First-principles data

trigonal Sn2ZrS5Se in P3m1 by GLLB-SC -> calculated bandgap energy 1.58 eV
tetragonal Fe2LaSi2 in I4/mmm by PBEsol+DMFT -> largest lasting magnetic moment of any d shell in the paramagnetic regime 0.286 Bohr magnetons, largest instantaneous d-shell magnetic moment 1.716 Bohr magnetons, m*/m_band 1.348
orthorhombic TiAg2K2Se4 in C222 by r2SCAN -> volume per atom 28.0 Å3/atom
hexagonal KAs4O6I in P6/mmm by PBEsol -> elastic stiffness coefficient c33 28.28 GPa, elastic stiffness coefficient c44 2.85 GPa, ν (Hill average) 0.309
cubic AgCsFr2F6 in Fm-3m by PBEsol -> ΔH_f -2.05 eV/atom
Cd3Ag in Cmmm by LDA (remark: without LO-TO splitting) -> highest Γ-point phonon frequency 180 cm^-1
tetragonal Cu2AuAsTe4 in I-42m by PET-OMat-S (machine-learned potential) -> modulus of rigidity (Hill average) 14.48 GPa, Young's modulus (Voigt–Reuss–Hill average) 39.68 GPa, elastic stiffness coefficient c11 65.57 GPa, elastic stiffness coefficient c12 46.69 GPa, elastic stiffness coefficient c13 43.79 GPa, elastic stiffness coefficient c33 60.76 GPa
orthorhombic In3VO4Cl4 in Fmm2 by r2SCAN+D3(BJ)-ATM (remark: doubtful) -> directionally averaged hole effective mass (harmonic mean) 3.325 m0
tetragonal Pt2TiZrSi2 in P-4m2 by HSE06 -> calculated minimum vertical band gap 1.766 eV
cubic Sn3SrSe4 in Pm-3m by PBE0 (remark: doubtful: it includes the strain energy of another functional's geometry) -> ΔE_mix vs. Fm-3m SnSe and Fm-3m SrSe 79.72 meV per atom
tetragonal AlScCu2Se4 in I-42m by r2SCAN -> volume per atom 22.8 Å3/atom
tetragonal Co3SiAl2 in P4/mmm by HSE12 (remark: doubtful; without LO-TO splitting) -> highest Γ-point phonon frequency 392 cm^-1
tetragonal Ga2AgNaS4 in I-4 by PBEsol -> lowest Γ-point phonon frequency excluding acoustic modes (imaginary reported as negative) 50.45 cm^-1, average high-frequency dielectric constant 5.953, orientationally averaged refractive index in the long-wavelength limit 2.440
trigonal Zn3MgSe3Te in P3m1 by PBEsol -> ΔH_f -0.71 eV/atom
BaNiSi2 in R3m by r2SCAN -> basal-plane resistivity scaling figure of merit (ρ_0λ) 18.59 10⁻¹⁶ Ω m², ρλ product along [001] 45.41 10⁻¹⁶ Ω m²
tetragonal Mo2CaSrO8 in I-4 by r2SCAN-L -> directionally averaged hole effective mass (harmonic mean) 2.441 m0, ΔE_mix vs. I41/a CaMoO4 and I41/a SrMoO4 8.315 meV per atom